Simulation summary

wurtzite AlN in P6₃mc, no. 186, Si replacing N, defect charge of -1 | DFT (r2SCAN) | on-site force constant of Si (softest direction): 22.9 eV/Å² | on-site force constant of Si (intermediate direction): 24.6 eV/Å² | on-site force constant of Si (stiffest direction): 24.6 eV/Å²
the gas-phase dissociation SnCl3(NCO)⁺ → SnCl2(NCO) + Cl⁺ | ωB97M-V//ωB97X-D3(BJ) (remark: not checked against measurements) | dissociation energy at 0 K: 5.77 eV
(101) surface of α-cristobalite SiO₂ with a single-silanol density of 4.9 nm⁻², adsorbed product of the step O-H* + TaCl5 → O-TaCl4* + HCl, adsorption density 0.61 nm⁻² | r²SCAN on r²SCAN+rVV10 geometries (remark: the product may have lower forms) | shift of the vacuum level by the adsorbate (relative to the adsorbate-free surface): 0.33 eV
diamond cubic Si, complex of B on a lattice site and Zn on a lattice site, charge 0, spin 1/2, about Cs symmetry, nucleus: B with 3 Si at 2.04 Å, part of the defect, 4.29 Å from the atom with the most spin | PBEsol on HSE06 geometries (remark: the ground state is unsure; probably depends on the cell's size) | isotropic ¹¹B hyperfine coupling a: 0.46 MHz | axial ¹¹B hyperfine coupling b (A∥ = a + 2b): -0.62 MHz | quadrupole coupling eQVzz/h of ¹¹B: 3.10 MHz | net spin on the atom (in its Voronoi cell): 0.013 electrons
monoclinic (P21/c) ZrO2 with Nd on 12.5% of the cation sites and compensating vacancies on 3.12% of the O sites, stress-free, one quasi-random Zr28Nd4O62 cell | r²SCAN+rVV10 | effective coordination number of Nd: 6.7 | mean bond length of Nd: 2.360 Å | effective coordination number of Zr: 6.5 | mean bond length of Zr: 2.138 Å | effective coordination number of O: 3.3 | mean bond length of O: 2.152 Å
alpha-AlF₃ in R-3c, no. 167, interstitial N, Δμ_i = 0 for all elements, relative to the elemental phases | rev-vdW-DF2 with HSE06 band edges (remark: a lower state may be missing; not checked against measurements) | formation energy with Fermi level in mid gap: 5.54 eV | most stable charge with Fermi level in mid gap: 0.00 e
reaction of SiCl(CH₃)₃ with HCl to form SiCl₂(CH₃)₂ and CH₄ in the gas phase | CCSD(T)//ωB97X-D3(BJ) | reaction enthalpy at 298 K: -98.1 kJ/mol
vacancy-compensated Mg-doped ZrO₂ in the antipolar Pbca structure, 9.38% Mg on cation sites, 4.69% V_O on O sites, stress-free, Zr₂₉Mg₃O₆₁ SQS supercell, one configuration | r²SCAN+rVV10 | volume per cation site: 33.49 Å³